Relaxed structures from a DFT study of Fe on Ga's site near the interface of amorphous Al2O3 on amorphous InGa3Zn2O8

They can include metastable forms and reference structures, such as a clean host or a free molecule. Learned potentials proposed many of the starting structures, and made any amorphous part.

A periodic cell (Al52Ga30In10O158Zn20), relaxed in r2SCAN:
270
Lattice="11 0 0 0 11 0 0 0 25.3497" pbc="T T T"
Ga 8.434 3.805 0.186
O 7.92 9.336 0.249
O 0.378 9.883 0.304
In 2.614 3.86 0.415
Zn 7.664 0.341 0.685
Zn 3.702 0.59 0.719
O 5.727 7.129 0.736
Ga 9.671 9.059 0.878
Ga 5.622 5.19 1.018
O 9.021 5.382 1.037
Ga 3.52 7.302 1.077
O 5.863 3.157 1.231
O 3.762 5.428 1.157
In 0.04 6.156 1.171
O 1.591 7.691 1.213
O 9.132 2.664 1.48
Zn 0.059 2.837 1.648
O 3.083 2.236 1.677
O 3.385 9.997 1.748
O 0.497 0.955 1.792
Zn 1.52 9.645 1.948
O 6.329 0.324 2.12
O 9.076 10.512 2.102
O 9.892 7.735 2.243
O 0.829 4.465 2.258
Zn 8.341 6.298 2.641
Ga 6.008 2.039 2.655
O 6.001 5.42 2.901
O 4.013 7.722 2.871
Ga 10.381 0.314 3.135
Zn 8.824 3.337 3.198
O 7.313 7.837 3.224
In 7.329 9.892 3.292
Ga 2.781 1.914 3.444
Ga 5.661 7.171 3.542
Ga 3.897 9.74 3.494
O 0.428 9.768 3.632
O 4.615 2.449 3.914
O 7.283 2.366 3.949
O 1.017 6.745 3.87
Ga 10.71 8.019 3.89
Zn 4.719 4.482 3.956
Ga 1.206 4.835 4.013
O 8.84 5.014 4.041
O 2.87 0.241 4.122
O 9.905 1.708 4.265
O 5.52 9.681 4.356
O 1.643 2.881 4.48
Zn 2.845 7.077 4.515
O 3.038 5.125 4.617
O 8.522 10.524 4.912
O 3.139 8.852 5.129
Zn 1.719 10.173 5.223
Ga 8.147 1.32 5.262
O 5.181 7.094 5.379
O 9.762 7.805 5.396
Ga 5.325 2.299 5.672
Zn 10.684 2.799 5.699
O 5.843 4.132 5.719
O 0.342 4.67 5.692
In 7.862 4.677 5.811
Ga 4.919 8.915 6.029
O 6.504 1.026 6.193
In 2.304 3.849 6.417
O 8.674 2.723 6.458
Zn 10.507 6.271 6.505
In 8.591 9.126 6.461
O 3.831 2.359 6.745
Zn 4.902 5.68 6.681
O 0.663 10.182 6.756
O 6.632 8.888 7.094
O 8.788 5.752 7.231
O 4.484 10.313 7.212
O 0.859 2.49 7.297
O 1.059 7.154 7.268
O 3.318 5.136 7.598
Zn 1.358 0.651 7.672
Ga 6.286 10.71 7.762
Ga 0.5 8.737 7.901
O 8.258 0.082 8.024
O 6.046 5.757 8.22
O 9.652 8.673 8.15
In 7.842 2.275 8.429
Zn 2.497 6.624 8.441
Ga 4.157 1.871 8.483
O 3.871 8.039 8.513
O 5.899 1.352 8.755
O 2.897 0.562 8.877
Ga 0.132 2.73 9.034
Zn 8.409 5.324 9.078
Ga 3.829 9.83 9.066
O 10.928 0.869 9.224
O 9.49 3.419 9.24
In 5.838 7.672 9.174
Ga 9.315 0.007 9.623
Ga 5.467 4.666 9.618
O 0.924 9.157 9.624
O 5.723 9.864 9.574
O 4.197 3.276 9.698
O 1.397 3.784 9.838
O 7.116 3.85 9.794
Ga 9.27 7.957 9.787
O 10.011 6.303 9.913
O 7.615 7.189 10.095
Zn 1.409 0.014 10.416
O 8.112 1.221 10.433
O 1.965 6.559 10.383
Zn 6.26 0.462 10.652
O 5.016 6.131 10.68
O 9.222 9.543 10.716
Ga 2.799 3.148 10.929
O 3.068 9.695 10.871
In 0.293 5.198 10.99
Ga 1.734 8.36 11.151
O 2.309 1.518 11.44
In 8.552 3.038 11.422
Ga 3.414 6.125 11.52
O 0.016 0.06 11.935
O 10.511 3.41 11.914
Zn 7.836 6.817 12.046
O 5.322 0.894 12.215
O 3.259 4.412 12.175
O 8.163 4.983 12.282
O 0.318 8.239 12.451
Ga 9.939 9.584 12.496
Zn 4.041 10.374 12.528
O 2.709 7.416 12.65
Ga 1.287 0.992 12.889
O 8.173 8.456 12.947
O 4.997 8.678 12.975
O 0.558 5.442 13.053
O 8.25 1.804 13.41
O 6.265 3.522 13.572
Al 10.934 3.869 13.608
O 2.369 10.721 13.626
Ga 6.322 1.553 13.656
Zn 4.527 4.361 13.696
Al 0.876 7.017 13.756
Ga 6.602 9.031 13.81
Al 7.787 4.412 13.912
O 0.961 2.43 13.951
Al 3.825 7.693 14.063
O 9.835 10.287 14.268
O 4.747 6.192 14.389
O 6.562 10.757 14.413
O 9.427 3.989 14.559
Ga 9.234 1.004 14.793
O 7.566 5.834 14.937
O 2.168 6.68 14.945
O 10.449 7.356 14.854
O 3.544 9.066 15.177
O 3.411 3.802 15.294
O 5.566 1.781 15.439
O 6.304 8.049 15.364
Al 2.339 10.387 15.371
Al 10.223 9.05 15.489
O 0.726 4.199 15.71
Al 2.287 5.131 15.735
Al 8.978 6.68 15.701
Al 1.241 2.402 15.762
Al 5.85 6.338 15.799
O 2.349 1.062 15.989
O 10.455 1.931 16.019
O 0.783 9.669 16.046
Al 6.391 0.37 16.159
O 8.196 0.489 16.231
Al 4.759 3.133 16.272
O 8.771 8.403 16.283
Al 9.899 3.736 16.357
O 5.797 4.573 16.552
Al 4.287 9.083 16.782
O 8.199 3.161 16.914
O 9.262 5.394 16.916
Al 7.09 8.537 16.911
O 5.825 9.897 16.935
O 4.381 7.369 17.124
Al 7.447 4.753 17.278
O 7.024 6.633 17.296
O 3.011 10.178 17.364
O 2.564 5.272 17.48
Al 8.217 1.565 17.629
O 4.251 2.298 17.728
O 1.592 2.614 17.718
Al 2.793 1.105 17.839
Al 1.236 9.606 17.811
O 6.576 1.113 18.009
Al 3.032 6.858 18.119
O 10.454 3.562 18.225
O 1.644 7.938 18.225
Al 1.329 4.336 18.417
O 10.528 9.188 18.483
O 1.124 0.267 18.558
Al 0.088 1.872 18.556
O 9.52 0.97 18.657
O 7.252 8.681 18.678
O 0.348 5.771 18.767
Al 9.656 5.118 19.003
Al 7.502 6.919 19.046
Al 5.258 1.68 19.111
O 7.695 4.869 19.072
Al 10.969 7.505 19.086
O 9.23 6.9 19.25
Al 9.629 10.353 19.459
O 3.567 0.903 19.564
O 4.805 9.274 19.632
O 3.623 6.708 19.773
Al 6.522 9.845 19.818
O 6.13 2.943 20.147
O 2.124 4.192 20.078
O 6.167 6.497 20.168
O 0.677 1.921 20.254
O 8.165 10.328 20.386
Al 1.172 0.175 20.48
O 5.883 0.479 20.474
Al 6.347 4.723 20.509
Al 4.975 7.77 20.614
O 2.263 9.741 20.6
Al 3.926 10.485 20.604
O 9.971 4.676 20.715
O 0.37 7.512 20.814
Al 3.119 5.453 20.863
O 10.62 10.423 20.884
Al 1.543 2.995 21.267
Al 6.742 1.791 21.436
O 4.576 4.616 21.418
O 6.458 8.804 21.419
Al 0.238 5.789 21.578
Al 1.904 8.151 21.588
O 8.42 2.329 21.911
O 3.762 8.155 21.913
O 7.373 4.864 22.039
O 1.995 6.214 21.972
Al 7.874 9.654 21.994
Al 9.029 4.151 22.117
O 2.93 2.42 22.25
O 1.242 0.449 22.294
O 0.653 3.953 22.399
O 4.136 10.911 22.431
Al 10.858 10.223 22.645
Al 4.348 3.384 22.658
O 5.811 2.418 22.834
O 9.323 9.043 22.78
O 7.281 0.128 22.893
O 9.981 5.939 22.852
Al 2.725 0.805 23.061
O 1.055 8.876 23.09
O 5.206 6.4 23.414
Al 8.686 1.489 23.473
Al 6.753 5.726 23.46
Al 9.439 7.427 23.546
Al 4.363 7.879 23.52
Al 5.564 10.795 23.52
O 10.138 0.502 23.91
O 9.428 3.563 23.887
O 7.753 7.099 24.01
Al 0.192 3.924 24.051
O 5.575 9.11 24.098
O 4.207 3.477 24.42
O 2.284 0.495 24.711
O 3.073 7.993 24.698
Al 5.828 2.575 24.772
O 6.771 4.536 24.829
Al 1.254 8.39 24.815
O 5.229 0.844 24.893
O 7.637 1.926 24.857
O 1.062 5.133 24.971
O 10.458 7.691 24.971
O 0.714 2.567 25.076
Al 6.733 8.148 25.058
Al 0.579 0.727 25.248

A periodic cell (Al104FeGa59In20O316Zn40, charge +3, net moment 2 μB), relaxed in HSE06:
540
Lattice="11 11 0 -11 11 0 0 0 25.3497" pbc="T T T"
O -3.124 9.382 0.229
O 7.873 9.353 0.24
Ga -2.612 14.905 0.181
Ga -2.671 3.919 0.288
O 0.296 9.911 0.292
O 0.31 20.931 0.296
In 2.551 3.916 0.42
In 2.552 14.898 0.394
O 5.613 7.179 0.641
Zn 7.515 11.3 0.6
O -5.354 7.195 0.749
Zn -3.407 11.348 0.676
Zn -7.347 11.677 0.703
Zn 3.586 11.675 0.674
Ga -1.402 9.089 0.903
Ga -1.384 20.095 0.922
Ga 3.469 7.345 1.031
Ga -5.43 16.246 0.956
Ga 5.54 16.239 0.952
Ga 3.445 18.338 0.996
O -2.038 5.483 1.098
O -2.041 16.469 1.081
O 3.69 16.471 1.111
O 3.712 5.474 1.156
In -0.017 6.217 1.192
O 1.539 7.738 1.202
O -5.14 14.217 1.206
O 5.799 14.166 1.206
In -0.017 17.187 1.197
O 1.521 18.721 1.181
O -1.953 13.798 1.52
O -2.012 2.829 1.619
Zn -0.005 13.887 1.629
Zn -0.071 2.916 1.691
O 3.294 10.103 1.739
O -7.959 13.321 1.669
O 2.966 13.299 1.678
O 0.388 1.037 1.787
O -7.697 10.136 1.783
O 0.401 11.993 1.754
Zn -9.532 9.677 1.914
Zn 1.443 9.702 1.92
O -1.977 10.541 2.13
O 9.024 10.543 2.122
O 6.289 11.319 2.113
O -4.674 11.386 2.149
O 0.754 4.536 2.287
O -1.127 7.787 2.283
O 0.739 15.509 2.342
O -1.117 18.782 2.315
Ga 5.989 13.035 2.609
Ga -4.936 13.11 2.622
Zn -2.689 17.38 2.696
O -5.034 5.474 2.795
Zn -2.696 6.345 2.755
O -7.061 7.813 2.757
O 4 7.825 2.81
O -4.995 16.519 2.815
O -3.728 7.958 3.107
Ga -0.673 11.375 3.129
Ga 10.307 11.391 3.142
O 7.268 7.954 3.171
Zn -2.225 14.534 3.219
Ga -5.378 7.264 3.29
Zn -2.357 3.497 3.355
Ga 3.856 9.867 3.449
In -3.696 9.983 3.375
In 7.333 9.986 3.358
Ga -8.179 13.009 3.436
Ga 5.641 7.25 3.458
Ga -7.137 9.894 3.498
Ga 2.766 12.97 3.455
O 0.386 9.834 3.647
O 0.379 20.832 3.602
O 0.97 6.801 3.918
Ga -0.325 8.088 3.919
O -6.333 13.543 3.86
O 4.598 13.462 3.87
Zn 4.769 15.5 3.906
Zn -6.267 15.555 3.855
O 1.013 17.773 3.924
Ga -0.277 19.068 3.947
Ga 1.249 4.885 4.013
O 7.186 13.313 3.992
O -3.707 13.443 3.97
O 2.808 11.306 4.149
Ga 1.252 15.873 4.072
O -8.143 11.372 4.168
O -2.181 16.154 4.163
O -1.108 1.81 4.291
O -2.386 5.135 4.27
O 5.472 9.845 4.334
O -1.031 12.799 4.278
Zn 2.82 7.163 4.373
O -5.527 9.805 4.351
Zn 2.871 18.164 4.35
O 1.713 2.987 4.473
O 3.092 5.235 4.566
O 1.705 13.952 4.559
O 3.107 16.19 4.686
O -2.428 10.633 4.935
O 8.571 10.597 4.953
O -5.843 7.227 5.129
O -7.943 8.943 5.059
O 3.107 8.914 5.08
Zn -9.371 10.273 5.134
Zn 1.643 10.186 5.21
Ga -2.733 12.456 5.249
O 5.229 7.218 5.326
Ga 8.192 12.399 5.292
O -1.16 7.946 5.509
Ga 5.411 13.323 5.591
Ga -5.52 13.447 5.567
O -5.056 15.276 5.644
O -0.987 18.953 5.612
O 0.415 4.726 5.707
O 5.807 15.15 5.651
Zn -0.444 2.968 5.787
Zn -0.229 13.871 5.758
O 0.498 15.712 5.812
Ga 4.871 8.976 5.883
Ga -6.179 8.922 5.972
In -3.073 15.814 5.982
In -3.297 4.935 6.152
O -4.368 12.185 6.207
O 6.556 12.056 6.26
In 2.309 3.812 6.391
Zn 4.759 16.86 6.361
O -2.346 2.799 6.511
Zn 4.804 5.717 6.512
Zn -0.359 6.355 6.504
O -2.205 13.82 6.503
In 2.444 14.865 6.479
In -2.219 9.351 6.569
In 8.995 9.419 6.64
Zn -0.31 17.304 6.614
O 3.924 13.301 6.742
O -7.003 13.51 6.668
O 0.525 21.24 6.672
O 0.743 10.229 6.874
O -4.229 9.06 7.037
O -6.46 10.516 6.99
O 6.997 8.971 7.145
O 0.828 2.452 7.304
O 4.648 10.129 7.275
O -1.899 5.672 7.396
O 1.1 7.253 7.439
O 0.979 13.518 7.418
O -2.013 16.791 7.37
O 3.288 5.153 7.53
O -4.76 5.955 7.622
Ga -4.68 10.837 7.588
O 1.189 18.067 7.599
Ga 6.424 10.709 7.701
Zn -9.569 11.605 7.662
Zn 1.52 11.706 7.68
O 3.594 16.088 7.712
O -6.845 8.069 7.805
Ga 0.768 19.78 7.838
O -5.031 16.927 8.031
Ga 0.584 8.828 8.076
O -2.567 11.143 8.056
O 8.476 11.13 8.05
Zn 2.61 6.66 8.443
O -1.263 8.829 8.358
Ga -6.659 13.002 8.374
Ga 4.32 12.795 8.458
In 7.901 13.243 8.47
In -3.011 13.265 8.48
Ga -7.177 9.825 8.591
O -1.006 19.979 8.558
O -4.982 12.349 8.747
Zn 2.835 17.721 8.676
In -4.957 7.755 8.763
In 6.185 7.815 8.8
O 4.028 7.951 8.808
O -7.957 11.815 8.806
O 6.016 12.216 8.83
O -8.99 9.52 8.931
O 3.082 11.455 8.866
Ga 5.309 15.77 8.898
Ga 0.204 2.652 9.049
O 6.992 14.98 9.132
Zn -2.426 5.2 9.165
Ga 4.025 9.738 9.181
Ga 0.336 13.764 9.176
Zn -2.167 16.17 9.187
O 0.145 0.78 9.444
O -3.772 14.982 9.361
Ga -5.397 15.768 9.4
O -1.453 3.223 9.496
O -5.438 9.835 9.463
O 0.094 11.882 9.516
O -1.353 14.281 9.459
O 5.877 9.799 9.641
Ga 9.516 10.824 9.644
O 4.317 14.218 9.607
O -6.663 14.398 9.611
Ga -1.577 10.955 9.69
O 1.436 3.79 9.798
O 1.047 9.227 9.809
O 1.562 14.964 9.841
O -6.2 6.245 9.938
O -3.361 7.162 9.926
Ga -1.702 7.915 9.889
O -3.255 18.255 10.037
Ga -1.555 18.919 10.028
O -0.805 17.296 10.137
O -1.014 6.264 10.258
Zn -9.128 11.066 10.284
O 2.086 6.59 10.445
Zn 1.752 11.079 10.36
O 8.237 11.998 10.518
O -2.816 12.141 10.512
Zn -4.748 11.388 10.557
Zn 6.381 11.35 10.715
O 2.247 17.887 10.702
Ga 2.924 3.232 10.772
O 5.325 5.966 10.847
O -1.612 9.511 10.894
Ga 2.984 14.308 10.858
O 3.185 9.748 11
O -1.331 20.476 11.039
In 0.487 5.196 11.063
In 0.715 16.437 11.151
Ga 1.844 8.364 11.283
O -7.964 9.864 11.281
O 2.306 12.68 11.421
Ga 3.625 6.192 11.469
O -8.561 12.637 11.481
In -1.924 2.541 11.614
In -1.865 13.698 11.634
Zn -3.777 17.164 11.598
Zn -3.337 6.26 11.74
Ga 4.277 17.341 11.719
Ga 2.287 19.348 11.869
O -0.112 14.685 12.033
O -0.113 3.352 12.083
O 3.18 4.493 12.084
O -5.693 12.115 12.076
O -2.86 15.599 12.14
O 3.568 15.586 12.065
O -2.83 4.415 12.15
O -0.419 0.7 12.327
O 5.399 11.801 12.324
O -5.064 6.888 12.403
O 2.948 7.448 12.647
O 0.441 8.301 12.644
Zn 3.843 10.657 12.599
Zn -7.27 11.134 12.555
Ga -1.314 9.098 12.691
Ga -0.548 20.91 12.687
Ga 1.151 1.487 12.798
O 7.483 7.844 12.823
O -0.66 12.115 12.771
O -2.647 7.833 12.916
Ga 1.15 12.396 12.86
O 0.7 19.492 12.924
O 3.476 18.508 13.012
O 0.494 5.554 13.122
O 4.989 8.791 13.083
O 0.728 16.699 13.236
Ga -4.804 12.957 13.408
Ga -4.39 8.268 13.488
O 2.077 10.885 13.492
O -2.951 13.16 13.539
O -8.965 11.029 13.591
O 8.154 12.868 13.629
Zn 4.226 4.373 13.7
Fe 6.473 8.718 13.715
Ga 6.261 12.677 13.662
O -4.96 14.759 13.676
Al 0.043 3.999 13.782
Al -3.202 4.145 13.845
O -4.554 10.066 13.768
O 6.088 14.518 13.752
Al 0.16 15.103 13.787
Zn 4.237 15.135 13.782
Al -3.143 15.212 13.832
Al 0.702 7.048 13.931
O 6.977 10.181 14.039
O 1.365 13.783 13.975
O 1.222 2.714 14.098
Al 0.742 18.14 14.16
Al 3.545 7.548 14.326
O -1.323 10.064 14.252
O 9.744 10.189 14.391
O 4.601 6.142 14.484
Ga -1.572 12.018 14.489
O -1.537 4.003 14.586
O -1.461 15.07 14.553
O -3.53 5.638 14.809
Al -7.268 7.539 14.845
O -3.445 16.733 14.8
Ga 9.248 11.95 14.874
O 2.085 6.666 15
O -0.639 7.306 15.045
O 4.214 16.749 14.993
O -5.186 7.67 15.124
O 3.338 9.154 15.104
O -7.549 9.329 15.136
O -5.489 12.482 15.116
O -0.709 18.366 15.088
O 6.19 7.936 15.203
Al 2.055 10.439 15.216
Al -8.874 10.512 15.261
Al -4.568 10.917 15.293
O 2.066 17.874 15.255
O 3.367 3.748 15.407
O 5.515 12.484 15.381
O 3.287 14.499 15.491
Al 5.947 6.035 15.617
Al -2.17 6.539 15.628
Al -1.002 9.003 15.634
Al -5.144 5.898 15.683
Al -0.928 20.051 15.748
O 0.686 4.275 15.846
O -2.939 11.433 15.828
O -0.459 12.951 15.822
Al 1.471 13.547 15.77
O 0.818 15.332 15.772
Al 2.498 16.184 15.809
Al -2.2 17.605 15.792
Al 1.301 2.466 15.869
Al 2.284 5.123 15.87
O -0.522 1.92 15.971
O 0.628 9.661 16.028
O 2.291 11.987 15.997
O -2.599 8.256 16.067
O -8.662 12.07 16.057
Al -6.196 13.9 16.129
O 0.707 20.717 16.079
O 8.089 11.429 16.236
Al 4.734 13.881 16.297
Al -1.129 14.627 16.331
O -2.469 19.369 16.295
Al -1.124 3.711 16.4
O -5.2 9.848 16.53
Al 6.324 11.394 16.477
O -5.167 15.357 16.454
O 5.821 15.253 16.566
Al -4.268 8.299 16.723
O 5.691 9.828 16.724
Al 4.068 9.156 16.755
Al -6.85 9.348 16.794
O -2.794 3.047 16.912
O -1.896 5.325 16.902
Al 6.866 8.436 16.891
O -2.866 13.943 16.9
O -1.907 16.248 16.913
O -6.9 7.628 17.002
O 4.181 7.482 17.093
O -4.119 17.561 17.149
O -4.209 6.459 17.195
Al -3.598 4.585 17.347
Al -3.598 15.509 17.311
Al -2.941 12.264 17.41
O 2.889 10.161 17.489
O 2.529 5.314 17.58
O -8.058 10.261 17.566
O -6.604 13.107 17.626
O 2.632 16.313 17.559
Al 8.229 12.504 17.68
O 4.274 13.018 17.721
O 1.595 13.608 17.719
O 1.602 2.647 17.775
Al 1.126 9.604 17.798
Al 2.701 12.013 17.889
Al -8.209 12.104 17.906
Al 1.187 20.667 17.854
O 6.581 12.064 18.105
Al 2.936 17.968 18.142
O -0.595 3.537 18.242
Al 2.942 6.932 18.185
O 1.508 7.941 18.232
O -0.597 14.525 18.164
O 1.518 18.986 18.232
O -0.632 9.148 18.342
O -4.365 11.684 18.294
O -1.546 11.858 18.435
Al 1.296 15.363 18.363
O -0.598 20.209 18.365
Al 1.244 4.376 18.46
O -4.014 8.614 18.453
Al 0.008 12.854 18.504
Al 0.07 1.884 18.63
O 7.022 8.599 18.628
O -9.954 11.306 18.612
O 1.006 11.257 18.553
O 0.254 16.776 18.63
O 0.202 5.779 18.685
O 9.512 11.95 18.68
Al -1.407 16.105 18.946
Al -1.456 5.127 19.026
Al -3.647 6.921 18.964
O -3.406 15.857 19.041
Al -3.617 17.845 18.98
Al -0.125 18.501 19.016
O -3.367 4.799 19.086
Al -0.158 7.492 19.053
O -1.874 17.895 19.107
O -1.919 6.91 19.171
Al -5.743 12.631 19.157
Al 5.175 12.613 19.249
Al -4.52 10.128 19.371
Al -1.453 10.329 19.384
Al 9.595 10.33 19.474
O -6.173 9.387 19.608
O -7.456 11.99 19.611
O 4.708 9.271 19.654
O 3.445 11.881 19.654
O 3.534 6.743 19.817
Al 6.43 9.784 19.849
O 3.571 17.806 19.759
O 1.99 4.259 20.128
O -4.934 6.464 20.089
O 6.06 6.465 20.118
O -4.909 13.945 20.117
O 2.026 15.262 20.059
O -2.955 10.151 20.234
O 0.579 12.951 20.212
O 6.05 13.908 20.206
O 0.626 1.95 20.31
O 8.105 10.228 20.33
Al -9.874 11.199 20.529
Al 1.065 11.202 20.468
O 5.845 11.444 20.485
Al -4.753 15.716 20.526
Al 6.239 15.71 20.545
Al 4.914 7.764 20.649
Al -5.998 7.864 20.619
O 2.106 9.721 20.577
O -8.758 9.802 20.599
Al 3.771 10.41 20.65
O -5.198 11.503 20.587
O -1.104 4.727 20.723
Al -7.069 10.541 20.652
O -1.109 15.727 20.67
O 0.303 18.541 20.728
O 0.264 7.49 20.777
O -0.503 10.448 20.823
Al 3.054 16.527 20.831
Al 3.034 5.485 20.902
O -0.423 21.42 20.886
Al 1.427 14.055 21.231
Al 1.457 3.042 21.324
O 4.481 4.599 21.402
O 6.399 8.756 21.407
O 4.482 15.641 21.405
Al 6.707 12.728 21.544
Al -4.32 12.832 21.462
Al 0.159 16.852 21.547
Al 0.154 5.814 21.606
Al 1.792 8.163 21.583
O -4.654 8.623 21.583
Al 1.841 19.193 21.556
O -7.301 8.208 21.879
O 3.666 8.241 21.902
Al -3.284 9.587 21.884
O -2.637 13.352 21.938
O 1.914 17.272 21.934
O 1.907 6.264 21.996
Al 7.772 9.686 21.997
O 8.371 13.404 21.967
O -3.694 15.887 22.011
Al -2.055 4.256 22.141
O -3.723 4.922 22.052
Al -2.02 15.202 22.117
O 2.804 13.476 22.238
O -9.834 11.469 22.322
O 1.123 11.455 22.258
O -8.164 13.467 22.297
O 0.546 4.005 22.432
O 4.004 10.947 22.426
O 0.531 15.005 22.375
O -6.945 10.954 22.475
Al -0.27 10.22 22.604
O -1.794 9.049 22.704
Al -6.725 14.406 22.685
Al 4.251 14.406 22.651
Al -0.229 21.269 22.672
O -3.78 11.119 22.836
O 7.089 11.163 22.781
O -5.249 13.468 22.84
O -1.098 17.061 22.78
O -1.771 20.135 22.809
O -1.133 5.959 22.864
O 5.72 13.454 22.851
Al 2.593 11.855 23.026
O 0.93 8.882 23.067
Al -8.355 11.84 23.088
O 0.947 19.89 23.063
O 5.145 6.46 23.275
Al -2.443 12.389 23.436
Al -4.308 16.784 23.417
Al -4.348 5.797 23.465
O -5.913 6.42 23.473
Al -1.664 7.475 23.549
Al -6.691 7.944 23.485
Al 4.291 7.925 23.499
Al -5.494 10.825 23.523
Al 5.442 10.836 23.493
Al -1.629 18.504 23.55
Al 8.793 12.774 23.58
O -0.954 11.489 23.876
O 10.102 11.603 23.934
O -1.647 14.749 23.9
O -1.646 3.606 23.952
O -3.332 7.134 24.041
Al 0.115 14.965 24.045
O -3.321 18.154 23.979
Al 0.124 3.999 24.096
O -5.513 9.166 24.146
O 5.503 9.154 24.068
O -6.84 14.528 24.437
O 4.127 14.49 24.414
O 2.991 8.028 24.665
O -8.009 8.061 24.654
O 2.176 11.545 24.675
O -8.792 11.578 24.735
O -4.291 4.6 24.841
Al 1.163 8.423 24.8
O -3.391 12.94 24.837
Al -5.2 13.615 24.767
Al 5.763 13.585 24.761
O -4.286 15.612 24.803
Al 1.166 19.43 24.795
O -5.799 11.89 24.893
O 5.165 11.858 24.896
O 7.585 12.952 24.87
O 1.007 5.201 24.991
O -0.628 7.726 24.969
Al 6.669 8.202 25.027
O 0.599 13.591 25.05
O 0.989 16.142 25.001
O -0.626 18.735 24.993
O 0.63 2.647 25.116
Al -4.337 8.206 25.073
Al 0.473 11.755 25.22
Al 0.513 0.795 25.28
